Computed values

At the r2SCAN level, a neutral Hg vacancy in CdHg3Te4 in P-43m (32-atom cell) shows a mean outward shift of the defect site's first shell of neighbours of -0.256 Å and a largest shift of a host atom of 0.257 Å. According to r2SCAN, a neutral In vacancy in InGaP2 in P3m1 (36-atom cell) has a mean outward shift of the defect site's first shell of neighbours of -0.264 Å and a largest shift of a host atom of 0.325 Å. According to PBE, neutral antisite Ge on the Te sublattice in rhombohedral germanium monotelluride (32-atom simulation cell) has a mean outward shift of the defect site's first shell of neighbours of -0.251 Å and a largest shift of a host atom of 0.264 Å. At the PBE+D3(BJ) level, a V_Se (q = 0) center in Sb2SSeTe in R3m, No. 160 (35 atoms/cell) shows a mean outward shift of the defect site's first shell of neighbours of -0.173 Å and a largest shift of a host atom of 0.327 Å. At the r2SCAN level, a neutral vacancy on the O sublattice (site 3 of 6) in rhombohedral Mg$_{3}$GaAlO$_{6}$ in R3m, No. 160 (44-atom simulation cell) shows a mean outward shift of the defect site's first shell of neighbours of -0.069 Å and a largest shift of a host atom of 0.194 Å. At the PBE level, a neutral vacancy on the Nb sublattice in tetragonal niobium phosphide in I4$_{1}$md, No. 109 (36-atom simulation cell) shows a mean outward shift of the defect site's first shell of neighbours of -0.022 Å and a largest shift of a host atom of 0.062 Å. According to PBE, a neutral vacancy on the P sublattice (next to 1 Al and 3 Ga) in trigonal ordered Al$_{0.5}$Ga$_{0.5}$P in P3m1, No. 156 (32-atom simulation cell) has a mean outward shift of the defect site's first shell of neighbours of -0.121 Å and a largest shift of a host atom of 0.211 Å. At the r2SCAN+D3(BJ) level, a neutral S vacancy (site 4 of 4) in NbMo3S8 in Pmm2 (24-atom cell) shows a mean outward shift of the defect site's first shell of neighbours of -0.016 Å and a largest shift of a host atom of 0.051 Å. At the PBEsol level, neutral antisite Ga on the Al sublattice in tetragonal YGaAl$_{2}$N$_{4}$ in P-42m, No. 111 (32-atom simulation cell) shows a mean outward shift of the defect site's first shell of neighbours of 0.054 Å and a largest shift of a host atom of 0.057 Å. At the PBE level, a neutral As-on-Al antisite in Al2PAs in P-4m2 (32-atom cell) shows a mean outward shift of the defect site's first shell of neighbours of 0.139 Å and a largest shift of a host atom of 0.180 Å. At the PBEsol level, a neutral vacancy on the Si sublattice (site 1 of 4) in rhombohedral ordered Sn$_{0.2}$Si$_{0.8}$C in R3m, No. 160 (40-atom simulation cell) shows a mean outward shift of the defect site's first shell of neighbours of 0.238 Å and a largest shift of a host atom of 0.369 Å. At the PBE level, a neutral vacancy on the Co sublattice in orthorhombic CoNiGe$_{2}$ in Pmn2$_{1}$, No. 31 (32-atom simulation cell) shows a mean outward shift of the defect site's first shell of neighbours of -0.004 Å and a largest shift of a host atom of 0.198 Å.